Simulation summary

Task: estimate the HSE06 result for F adatom on free-standing monolayer 2H-MoTe2 (remark: such values missed their lab check).
Answer: trap level E_t − E_v (+/0) 0.50 eV, donor ionization energy (+/0) 1.07 eV, vacuum-referenced (+1/0) charge transition level -4.72 eV, acceptor ionization energy (0/-) 0.66 eV, trap depth E_c − E_t (0/-) 0.91 eV and vacuum-referenced (0/-1) charge transition level -4.56 eV

Task: estimate the transition-state theory on optB88-vdW//r²SCAN+rVV10 result for the reaction [C4H9S]* + MoCl5 → Cl* + [C4H9S]MoCl4 at a full inhibitor layer of butanethiol (bound by BuSH → C4H9S* + ½ H2; 5.6 per nm²), less one molecule per cell, on TiN(100) (clean surface) (at a gas pressure of 10 Pa, in a 1.78 nm² simulation cell) (remark: not checked against measurements; from a constrained structure, not a true saddle; the adsorbed precursor is ionized, so this holds only at about one per cell; the reference layer relaxed to a lower form; the top may be a constrained point on the way into the layer; with estimated vibrations).
Answer: Arrhenius activation energy at 400 °C, relative to the adsorbed state 0.82 eV and log k (base 10, k in s⁻¹) for the surface reaction from the adsorbed state at 400 °C 6.0

Q: What does PBEsol on r²SCAN+rVV10 geometries give for rutile TiO2 with 1 Ba for Ti and 2 interstitial H in 8 formula units (lowest arrangement found, stress-free, space group Cm, the ideal rutile cell's axes a ≤ b) (remark: this method missed its lab check; the rutile cell is partly reconstructed)?
A: The a-axis high-frequency permittivity ε_∞ is 5.42, the b-axis optical permittivity is 5.66 and the optical-frequency dielectric constant for E ∥ c is 5.94.

Q: What does HSE06 give for Mg on Si's site in α-quartz SiO2 [P3221] (charge -1, spin 1/2, about C1 symmetry, nucleus: Si with 4 O at 1.57 to 1.64 Å, 3.99 Å from the atom with the most spin) (remark: HSE06, which gave the structure, may spread the hole too far)?
A: The Voronoi spin population of the atom is 0.000 electrons, the s-orbital spin population in the atom's PAW sphere is -0.001 electrons, the l = 1 component of the spin population in the atom's PAW sphere is -0.001 electrons and the d-orbital spin population in the atom's PAW sphere is 0.002 electrons.

Task: estimate the RPBE on r²SCAN+rVV10 geometries result for 1T-ZrS2 monolayer, free-standing, with adjacent upper-face and lower-face S vacancies at minimum separation and one Pb atom (remark: the same calculation in r2SCAN+rVV10 missed its lab check; the empty opening is metastable).
Answer: E_bind at the most favourable binding site, free-atom reference, positive when bound 2.17 eV and energy of the most strongly bound site measured from the adatom state on the pristine sheet -0.18 eV

Task: estimate the r2SCAN result for the complex formed by a germanium-for-aluminum substitution and a carbon-for-nitrogen substitution in w-aluminum nitride (most stable configuration of each charge state) (remark: not checked against measurements).
Answer: defect relaxation volume for q = 0 4.2 Å³, biaxial strain coefficient of the formation energy, (001) plane, tensile strain positive, charge state q = 0 -70 meV/%, dE_f/dε for uniaxial stress ∥ [100] (ε > 0 in tension, q = 0, min. over orientations) -26 meV/% and strain sensitivity of the defect formation energy under [100] uniaxial tensile stress, signed maximum over orientations (q = 0) -24 meV/%

Task: estimate the PBEsol on HSE06 geometries result for a chlorine-for-carbon substitution in 4H-silicon carbide (4H polytype, charge 0, spin 1/2, on the hexagonal site of C, about Cs symmetry, nucleus: Si with 4 C at 1.88 to 1.91 Å and 1 Si at 2.64 Å, 2.64 Å from the atom with the most spin, mean of 2 alike) (remark: the isotropic part lacks core polarization).
Answer: ²⁹Si isotropic hf coupling (A_xx + A_yy + A_zz)/3 -26.0 MHz and ²⁹Si anisotropic HFCC A_aniso (A∥ = A_iso + 2A_aniso) -1.41 MHz

Task: estimate the r²SCAN-D4//ωB97X-D3(BJ) result for the gas-phase dissociation Ti(MeCp)Br3 → TiBr3 + MeCp (remark: not checked against measurements).
Answer: bond dissociation energy at 0 K 3.23 eV

Q: What does PBEsol on r²SCAN geometries give for an excess Ba atom in non-crystalline SiO2 (charge state q = 0, lowest-energy site per supercell, averaged over supercells) (remark: not checked against measurements; a learned potential made the glass)?
A: The E_sol vs. bulk Ba is -0.80 eV and the solution energy relative to an isolated Ba atom is -2.92 eV.

Q: What does r²SCAN+rVV10//rev-vdW-DF2 give for the elementary step SiH3SiH2* → SiH3* + SiH2* on Si-terminated RhSi(011) in the MnP structure (b < a < c setting) (remark: not checked against measurements; an adsorbate has partly split)?
A: The reaction energy with each species adsorbed separately is -0.52 eV.

Task: estimate the HISS result for interstitial H near the interface of SiO2 on Si0.75Ge0.25(001) strained to Si (0.9 Å into the Si0.75Ge0.25 from interface 2, bonded to 2 Si at charge +1, bonded to 1 Si at charge -1) (remark: one site in one model; a metastable level in HSE06; the same calculation in HSE06 missed its lab check).
Answer: E(+1/0) − E_V, with E_V of Si0.75Ge0.25 0.98 eV and E(0/-1) − E_V, with E_V of Si0.75Ge0.25 0.67 eV

Q: What does r²SCAN+rVV10 give for the etch step SF4(g) → 3 F (each on 1 Si) + SF (on 1 N), with the surface's Si-N parted (SF4 breaking its S-F bond) on β-Si3N4(0001) (clean surface) (A_cell = 1.50 nm²) (remark: the surface is metastable, as it has a lower form)?
A: The pre-reaction highest occupied energy level of the slab with respect to vacuum is -6.21 eV, the E_LUMO (slab, before reaction, vs. vacuum) is -3.34 eV and the Δμ_⊥ per cell (initial surface → adsorbed products, outward positive) is 0.03 e Å.

Task: estimate the harmonic transition-state theory on r²SCAN+rVV10//rev-vdW-DF2 result for the formation of IrCl2* and HCl* from IrCl3* and H* on the Si-terminated (011) facet of IrSi (unit cell with b < a < c) (remark: the same calculation in rev-vdW-DF2 missed its lab check on barriers; a lower path, on which other bonds change too, may exist).
Answer: log10 of the reverse rate constant in s⁻¹ at 300 °C, per site at unit coverages 7.3

Task: estimate the r²SCAN+rVV10 result for a tantalum-for-indium substitution in indium aluminum arsenide In3AlAs4 [P-43m] (chemically ordered alloy).
Answer: minimum Ta–As interatomic distance in charge state +2 2.50 Å, off-center displacement of Ta (charge state +2) 0.02 Å, minimum Ta–As interatomic distance in charge state +1 2.53 Å, off-center displacement of Ta (charge state +1) 0.01 Å, minimum Ta–As interatomic distance in charge state 0 2.55 Å and off-center displacement of Ta (charge state 0) 0.00 Å

Q: What does LAK + a wind-force scattering model give for the exchange of a host Rh atom with a neighboring Rh vacancy in rhodium silicide Rh2Si [Pnma] (2.8 Å hop, Δr = (-0.18, -0.5, -0.23) in fractional coordinates, Rh 4c site (NN Si, 2.47 Å) → Rh 4c site (NN Si, 2.39 Å)) (remark: the same calculation in r2SCAN missed its lab check; its sign is often wrong in transition metals)?
A: The electron-wind coefficient K = Z*_wind ρ for current along the jump (negative for a push along the electron flow) is -64 micro-ohm cm.

Q: What does r²SCAN+rVV10 give for tetragonal (P42/nmc) HfO2 with Gd on 12.5% of the cation sites, Ti on 6.25% of the cation sites and compensating vacancies on 3.12% of the O sites (stress-free, one quasi-random Hf26Gd4Ti2O62 cell) (remark: not checked against measurements; the tetragonal cell is distorted, and is tetragonal only on average; nearer to cubic than to tetragonal)?
A: The bulk modulus (Voigt–Reuss–Hill average) is 217 GPa and the shear modulus (Voigt–Reuss–Hill average) is 89 GPa.